a Si dangling bond (backed by three O) with added F near the interface of SiO2 on Si(001) (3.1 Å into the amorphous SiO2 from interface 1) was studied in r2SCAN meta-GGA (remark: one site in one model; the site was built around H, so may be tight; a lower structure may be missing; not checked against measurements), where its binding energy (positive if bound) relative to interstitial F 4.3 Å into the amorphous SiO2 (Fermi level at the VBM of Si) equals 4.24 eV, its binding energy (positive if bound) relative to interstitial F 4.3 Å into the amorphous SiO2 (Fermi level at mid-gap of Si) equals 3.86 eV and its binding energy (positive if bound) relative to interstitial F 4.3 Å into the amorphous SiO2 (Fermi level at the CBM of Si) equals 3.48 eV.